Calculated properties

Slack's formula on r2SCAN's elastic constants run on Ca2MgSiTe [P4/nmm] finished: κ_lat at 300 K from Slack's equation = 8.7 W/m-K